Compound	Symmetry	Case	Theory	Remark	Result
Fe6SnGe2Si3	P3m1	-	r2SCAN	-	density of states within about 0.4 eV of the Fermi level 0.598 states/eV per atom; spin polarisation near the Fermi level -14.47 %; largest spin moment on one atom 2.037 μB
ReMoWO9	P3m1	-	rSCAN	-	density of states within about 0.4 eV of the Fermi level 0.139 states/eV per atom
intermetallic MnFeNi₂	P4/mmm	biaxial ε∥ = -2%, (001) plane	PBEsol	-	density of states within about 0.4 eV of the Fermi level 1.002 states/eV per atom; largest spin moment on one atom 2.620 μB; energy relative to the unstrained cell 8.698 meV/atom; mean in-plane stress, positive in tension -6.103 GPa
magnesium manganese gallium arsenide MgMn₆Ga₃As₃	P-6m2	biaxial ε∥ = +0.8%, (0001) plane	PBE	-	density of states within about 0.4 eV of the Fermi level 0.577 states/eV per atom; spin polarisation near the Fermi level -16.64 %; largest spin moment on one atom 2.190 μB; energy relative to the unstrained cell 1.491 meV/atom; mean in-plane stress, positive in tension 2.158 GPa
NbZr3O8	I4/mmm	at 6 GPa	LDA	-	density of states within about 0.4 eV of the Fermi level 0.329 states/eV per atom
W₃NbS₇Se	P3m1	biaxial ε∥ = -1%, (0001) plane	r2SCAN+D3(BJ)	-	density of states within about 0.4 eV of the Fermi level 0.185 states/eV per atom; energy relative to the unstrained cell 3.531 meV/atom; mean in-plane stress, positive in tension -2.967 GPa
intermetallic TiNbCo₄	R-3m	sheared by +0.75% between the [1-100] and [0001] axes	PBEsol	-	density of states within about 0.4 eV of the Fermi level 1.415 states/eV per atom; energy relative to the unstrained cell 0.242 meV/atom; shear stress 0.852 GPa
HfNb2Mo3N6	P-6m2	P-6m2 order with 33% unlike pairs	PBE	-	density of states within about 0.4 eV of the Fermi level 0.452 states/eV per atom
cobalt zinc oxide CoZnO₂	P3m1	biaxial ε∥ = +2.4%, (0001) plane	PBEsol	doubtful	density of states within about 0.4 eV of the Fermi level 0.535 states/eV per atom; spin polarisation near the Fermi level -82.67 %
tantalum vanadium tungsten carbide TaV₄WC₆	P-6	biaxial ε∥ = -0.8%, (0001) plane	r2SCAN+rVV10	-	density of states within about 0.4 eV of the Fermi level 0.822 states/eV per atom
HfNbSi₂O₈	P2	-	PBEsol	doubtful: the average over energy may be far from the value at the Fermi level itself, and can even change the other way	density of states within about 0.4 eV of the Fermi level 0.309 states/eV per atom
tantalum tungsten nitride TaW₅N₆	C2/m	-	r2SCAN	-	density of states within about 0.4 eV of the Fermi level 0.362 states/eV per atom
intermetallic HfMn₆Ga₆	P6/mmm	fixed HfMn₆Sn₆ cell	r2SCAN	-	density of states within about 0.4 eV of the Fermi level 0.594 states/eV per atom; spin polarisation near the Fermi level -29.00 %; largest spin moment on one atom 3.627 μB
LaIr₃GeSi	P6₃/mmc	-	r2SCAN	-	density of states within about 0.4 eV of the Fermi level 0.273 states/eV per atom
Sn₃C₂Ge	P3m1	biaxial ε∥ = -3.6%, (0001) plane	PBEsol	-	density of states within about 0.4 eV of the Fermi level 0.346 states/eV per atom; mean in-plane stress, positive in tension -0.771 GPa
zirconium molybdenum chromium nitride Zr₃Mo₄CrN₈	P3m1	uniaxial [0001] strain of -1.6%	PBEsol	doubtful	density of states within about 0.4 eV of the Fermi level 0.506 states/eV per atom; energy relative to the unstrained cell 4.901 meV/atom; uniaxial stress, positive in tension -9.482 GPa